Calculated properties

hydroxylated α-cristobalite SiO₂(101) (single silanols, 4.9 OH/nm²), reaction O-AlMeCl* + H2O → O-AlMe(OH)* + HCl (co-reactant's ligand exchange; following O-H* + AlMe2Cl → O-AlMeCl* + CH4; the grafted Al is bonded to one O and one OH of the surface), 1.63 nm² cell / transition-state theory on HSE06-D3(BJ)//r²SCAN+rVV10 with a CCSD(T) cluster correction (remark: r2SCAN+rVV10 missed its lab check on barriers; a higher saddle may lie on the way) / log10 of the gas-surface reaction rate per available site (s⁻¹) at a reactant partial pressure of 1 Torr and 200 °C: -2.5 / log10 of the gas-surface reaction rate per available site (s⁻¹) at a reactant partial pressure of 1 Torr and 300 °C: -1.8 / log10 of the gas-surface reaction rate per available site (s⁻¹) at a reactant partial pressure of 1 Torr and 400 °C: -1.2 / log10 of the rate constant (s⁻¹) for reaction from the adsorbed state at 100 °C: -6.2 / log10 of the rate constant (s⁻¹) for reaction from the adsorbed state at 200 °C: -2.3 / log10 of the rate constant (s⁻¹) for reaction from the adsorbed state at 300 °C: 0.3